{"formula": "isolated slab with 10 metal-atom layers built from bulk ferroelectric Pca21 Hf0.5Zr0.5O2 in the (101) orientation", "case": "polar axis c, Hf and Zr in alternate planes, bare", "xc": "r2SCAN+rVV10", "remark": "not checked against measurements", "layer-averaged bond length for cation layer 1 (layer 1 at the positive polar face) [angstrom]": 2.064, "layer-averaged bond length for cation layer 2 (layer 1 at the positive polar face) [angstrom]": 2.128, "layer-averaged bond length for cation layer 3 (layer 1 at the positive polar face) [angstrom]": 2.135, "layer-averaged bond length for cation layer 4 (layer 1 at the positive polar face) [angstrom]": 2.126, "layer-averaged bond length for cation layer 5 (layer 1 at the positive polar face) [angstrom]": 2.130, "layer-averaged bond length for cation layer 6 (layer 1 at the positive polar face) [angstrom]": 2.126}
{"formula": "bare rutile SnO2(110)", "case": "ordered monolayer of the thiol C12H26S (R-SH → RS* + H*, R = dodecyl, H* on a surface anion)", "xc": "optB88-vdW on rev-vdW-DF2 geometries", "remark": "not checked against measurements; sensitive to the slab's thickness; a small difference, which magnifies errors; at one density or more, the slab's gap closes, so charge may pass between its sides", "differential reaction energy per molecule from 3.11 to 4.66 molecules/nm² (negative = favorable) [eV]": -1.5}
{"formula": "a Ge dangling bond (backed by two Si and one Ge) near the interface of SiO2 on relaxed Si0.5Ge0.5(001)", "case": "1.4 Å into the Si0.5Ge0.5 from interface 1, total charge 0, reaction: Ge• + H2 → Ge-H + H", "xc": "HISS", "remark": "one path at one site in one model; the released atom ends up bonded, not free; an end point may not be fully relaxed; the same calculation in HSE06 missed its lab check", "Ea,fwd [eV]": 1.36, "reverse energy barrier [eV]": 0.96, "reaction energy [eV]": 0.40}
{"formula": "NiAl (CsCl prototype), Σ5 (210)[001] symmetric tilt grain boundary, interstitial N", "case": "most stable site, one solute atom per 0.73 nm²", "xc": "r²SCAN", "minimum N-Al distance from the solute [angstrom]": 1.87, "minimum N-Ni distance from the solute [angstrom]": 2.04, "QTAIM charge of the N solute [e]": -2.42, "N solute Voronoi volume [Å³]": 9.1}
{"formula": "Al3Ni5", "sg": "Cmmm", "case": "complex of one Ni atom on an Al site and one Al vacancy, with the a axis shorter than b", "xc": "RPBE", "remark": "the same calculation in r2SCAN missed its lab check on diffusion in compounds; a lower path may exist; a lower form of the defect may exist", "a-axis diffusion barrier [eV]": 1.83, "Ea for diffusion ∥ a, including the formation energy, stoichiometric material at 300 °C [eV]": 3.62, "migration barrier along b [eV]": 1.79, "b-axis diffusion activation energy, E_f + Em, stoichiometric crystal at 300 °C [eV]": 3.58}
{"formula": "gaseous IrO2F2", "case": "name: difluorodioxoiridium", "xc": "ωB97X-D3(BJ)", "center-to-ligand d_min(Ir–O) [angstrom]": 1.686, "longest Ir–O distance from the central atom to a ligand [angstrom]": 1.696, "Ir–F interatomic distance (central atom to ligand) [angstrom]": 1.872, "F–Ir–F interatomic angle [deg]": 80, "smallest fluorine–iridium–oxygen angle [deg]": 113, "maximum F-Ir-O angle [deg]": 117}
{"formula": "pristine Cu(111)", "case": "reaction [Cl]* + Ru(EtCp)2 → EtCp* + [Cl]Ru(EtCp) (Ru(EtCp)2 = bis(ethylcyclopentadienyl)ruthenium) at a full inhibitor layer of trichloro(propyl)silane (bound by Si(nPr)Cl3 → SiC3H7Cl2* + Cl*; 2.0 per nm²), 1.48 nm² cell", "xc": "optB88-vdW//r2SCAN+rVV10", "remark": "not checked against measurements", "ΔE_rxn (separated reactants → separated products) [eV]": 2.45}
{"formula": "gaseous Zn(OH)(hfac)", "case": "name: (hexafluoroacetylacetonato)(hydroxo)zinc", "xc": "binary-encounter-Bethe (BEB) theory on Hartree-Fock orbitals with an ωB97M-V threshold", "remark": "not checked against measurements", "electron-impact total ionization cross section (TICS) at 12 eV [Å²]": 0.178, "electron-impact total ionization cross section (TICS) at 15 eV [Å²]": 0.788, "electron-impact total ionization cross section (TICS) at 20 eV [Å²]": 2.55, "electron-impact total ionization cross section (TICS) at 30 eV [Å²]": 7.71, "electron-impact total ionization cross section (TICS) at 50 eV [Å²]": 14.1, "electron-impact total ionization cross section (TICS) at 70 eV [Å²]": 17.0}
{"formula": "4H-SiC", "sg": "P63mc", "case": "interstitial Co", "xc": "DD-RSH-CAM", "remark": "a lower state may be missing; this method missed its lab check", "maximum stable charge state [e]": 2, "minimum stable charge state [e]": -1}
{"formula": "dissociation step HCp(ad) → Cp(ad) + H(ad) on the Al/Sc termination of Al3Sc(111)", "xc": "rev-vdW-DF2", "breaking C-H bond distance at the TS [angstrom]": 1.44, "imaginary frequency of the transition state (magnitude, rigid slab) [cm⁻¹]": 877, "q_Bader(ads) at the TS [e]": -1.41, "ZPE difference between transition state and initial state [eV]": -0.17}
{"formula": "antipolar orthorhombic (Pbca) Hf0.5Zr0.5O2 with Sc on 6.25% of the cation sites and compensating vacancies on 1.56% of the O sites", "case": "clamped to the polar phase's (111) plane at +1% biaxial strain, in its own lowest orientation, one quasi-random Hf15Zr15Sc2O63 cell", "xc": "GGA-PBEsol", "remark": "not checked against measurements", "shortest cell edge in the pseudocubic setting [angstrom]": 5.033, "intermediate edge length of the pseudocubic cell [angstrom]": 5.096, "long-axis lattice parameter of the pseudocubic cell [angstrom]": 5.243}
{"formula": "wurtzite Al0.75Sc0.25N doped with 16.7% La on the cation sites", "case": "(0001) film at +2% biaxial strain, one quasi-random Al28Sc12La8N48 cell, lowest unconstrained path found for polarization reversal in 48 formula units", "xc": "LDA", "remark": "not checked against measurements", "ferroelectric switching energy barrier [meV per formula unit]": 23.5}
{"formula": "chlorine substituting for oxygen in amorphous indium zinc oxide with In:Zn = 1:1", "case": "at an O site originally bonded to In at 2.08 Å, In at 2.12 Å, In at 2.15 Å, Fermi level at the conduction band minimum, against ½Cl2 and ½O2", "xc": "HSE06", "remark": "a learned potential made the glass; not checked against measurements; one site in one model; may include the glass's own relaxation; includes a lasting rearrangement of the glass", "ΔEf (charge +1) [eV]": 1.30}
{"formula": "monoclinic ZrO2", "case": "Pt interstitial", "xc": "r²SCAN", "Bader charge on Pt for defect charge state q = +3 [e]": 1.03, "Bader charge on Pt for defect charge state q = +2 [e]": 0.75, "Bader charge on Pt for defect charge state q = 0 [e]": -0.04}
{"formula": "gaseous LaCp2(NH2)", "xc": "PBE0-D3(BJ)", "permanent dipole moment [D]": 0.10, "energy of the highest-lying occupied molecular orbital [eV]": -6.34, "theoretical HOMO–LUMO gap [eV]": 5.12, "ZPE [kJ/mol]": 498.8, "S° at T = 298 K [J/(mol K)]": 488, "harmonic wavenumber of the most intense infrared absorption [cm⁻¹]": 783}
{"formula": "lutetium-doped Hf0.5Zr0.5O2 in the polar Pca2_1 phase, Lu on 6.25% of cation sites with compensating V_O on 1.56% of O sites", "case": "stress-free, one quasi-random Hf15Zr15Lu2O63 cell, single domain, axis 1 the long one and 3 along the polarization as counted from fluorite", "xc": "r2SCAN+rVV10", "clamped-ion piezoelectric constant e33 [C m⁻²]": 0.60, "e33 (internal-strain contribution) [C m⁻²]": -1.95, "clamped-ion elastic constant C33 [GPa]": 432}